crystal  space group  system  functional  remark  result
titanite-type CaAlTaO5  -  fluorine atom occupying an oxygen lattice site, on the 4e position, fractional coordinates 0, 0.07, 0.25  r²SCAN with HSE06 band edges  further charges may be stable  zero phonon line (hole capture at charge 0) 4.72 eV; relaxation energy (hole capture at charge 0) 1.19 eV; mean phonon energy (hole capture at charge 0) 80 meV; classical barrier to nonradiative capture (hole capture at charge 0) 2.63 eV; emission peak if radiative (hole capture at charge 0) 3.54 eV; emission width at 300 K (hole capture at charge 0) 0.76 eV
gallium nitride  -  bismuth atom occupying a gallium lattice site  HSE06  further charges may be stable  zero phonon line (electron capture at charge +2) 1.82 eV; relaxation energy (electron capture at charge +2) 0.65 eV; mean phonon energy (electron capture at charge +2) 80 meV; lower bound on the Huang Rhys factor (electron capture at charge +2) 8.2; classical barrier to nonradiative capture (electron capture at charge +2) 0.53 eV; emission peak if radiative (electron capture at charge +2) 1.17 eV
Ca2BiF  P2_1/c  hole trapped by its own lattice distortion  r²SCAN+rVV10  no self-trapped carrier was found  trapping energy 0.00 eV
MgTiI4  P2/m  -  HSE06  -  calculated layer band gap 2.60 eV
Sr2SnS4  Ama2  S on Sn's site  HSE06  further charges may be stable  transition level above valence band (+2/0) 1.29 eV; transition level below conduction band (+2/0) 2.32 eV; transition level above valence band (0/-2) 2.19 eV; transition level below conduction band (0/-2) 1.42 eV
SrRhZn3  P4/nmm  Sr migration by the vacancy mechanism, path: the easiest  r²SCAN on a learned potential's paths  -  migration barrier 1.05 eV
rock-salt lanthanum nitride  Fm-3m  (2 1 0) slab, LaN-terminated, with LaN beneath  r²SCAN  -  tensile surface stress averaged over directions 0.4 N/m
Ga27As26N  P1  oxygen atom occupying an arsenic lattice site, crystallographic site 1a located at 0.87, 0.5, 0.22  r²SCAN with HSE06 band edges  further charges may be stable  transition level above valence band (+1/-1) 0.80 eV; transition level below conduction band (+1/-1) 0.27 eV